Computed values

## RbY2SbS5 (Fmmm)
r2SCAN+rVV10 results
formation energy: -1.69 eV/atom

## LiAsSe (#11)
HSE06 results
calculated band gap: 0.00 eV

## CaLa3As3 (#161)
r2SCAN results
formation energy: -1.50 eV/atom

## MnRuO3 (#148)
r2SCAN+U results
formation energy: -1.55 eV/atom

## RbZr2F9 (#150)
PBE results
magnetic moment: 0.00 μB/atom

## La6Co13Sb (#140)
r2SCAN results
magnetic moment: 1.02 μB/atom

## Y2ZrC2Cl2 (#166)
PBE results
volume: 20.4 Å³/atom

## MnO(OH) (#36)
r2SCAN+U+rVV10 results
formation energy: -1.65 eV/atom
experiment: MnO(OH) (monoclinic, P21/c): formation enthalpy = -577 kJ/mol, or -1.5 eV/atom (298 K)